Simulation summary

Compound & Space group & Method & Heat of formation [eV atom⁻¹] \\
\hline
La7Pt16 & I-42m & r²SCAN & -1.15 \\
MgSnGe$_2$O$_6$ & C2/c & r²SCAN & -1.90 \\
SrCaZr$_8$(PO$_4$)$_{12}$ & P-1 & r²SCAN & -3.02 \\
Fr$_5$PuO$_6$ & C2/m & r2SCAN+rVV10 & -2.04 \\